{"compound": "W2TaNaSi6N12", "space_group": "P-62m", "method": "r²SCAN", "shear modulus [GPa]": 63, "Young's modulus [GPa]": 160}
{"compound": "LiGaGe2Si5As2", "space_group": "P3m1", "method": "r2SCAN+rVV10", "shear modulus [GPa]": 32, "Young's modulus [GPa]": 81}
{"compound": "YMgPt2", "space_group": "P4/mmm", "method": "r²SCAN", "shear modulus [GPa]": 38, "Young's modulus [GPa]": 102}
{"compound": "Li5AgP2O8", "space_group": "Pm", "method": "r²SCAN", "shear modulus [GPa]": 38, "Young's modulus [GPa]": 97}
{"compound": "Bi6Mg5CaBa3", "space_group": "P31m", "method": "r²SCAN", "shear modulus [GPa]": 22, "Young's modulus [GPa]": 54}
{"compound": "VPt7O16", "space_group": "C2/m", "method": "r2SCAN+U", "shear modulus [GPa]": 104, "Young's modulus [GPa]": 272}
{"compound": "YSi3O", "space_group": "P-3m1", "method": "r²SCAN", "shear modulus [GPa]": 69, "Young's modulus [GPa]": 170}
{"compound": "BaCsSb", "space_group": "Pnma", "method": "r²SCAN", "shear modulus [GPa]": 8, "Young's modulus [GPa]": 21}
{"compound": "ThSiO4", "space_group": "I41/a", "method": "r²SCAN", "shear modulus [GPa]": 72, "Young's modulus [GPa]": 192}
{"compound": "TiPdPb", "space_group": "Pnma", "method": "PBEsol", "shear modulus [GPa]": 38, "Young's modulus [GPa]": 103}
{"compound": "SnHf4Pt5S20", "space_group": "C2/m", "method": "r2SCAN+rVV10", "shear modulus [GPa]": 22, "Young's modulus [GPa]": 57}
{"compound": "Sc3B4O", "space_group": "Imm2", "method": "r²SCAN", "shear modulus [GPa]": 110, "Young's modulus [GPa]": 268}